Calculated properties

* AlGaSb (50% Al)/AlGaSb (37.5% Al) heterojunction on a (001) GaSb substrate: HSE06+SOC CBM of Al₀.₃₇₅Ga₀.₆₂₅Sb relative to Al₀.₅Ga₀.₅Sb -0.071 eV, VBM of Al₀.₅Ga₀.₅Sb relative to Al₀.₃₇₅Ga₀.₆₂₅Sb -0.055 eV, calculated energy gap of Al₀.₅Ga₀.₅Sb 1.184 eV, calculated energy gap of Al₀.₃₇₅Ga₀.₆₂₅Sb 1.058 eV
* cubic Pt(111)/monoclinic ScAl₃N₄(010) [wurtzite (11-20)] stack: r²SCAN+rVV10 with HSE06 band edges (remark: this method failed a lab check: a barrier's change between two metals on one substrate) n-type barrier height 2.97 eV, p-type barrier height 2.07 eV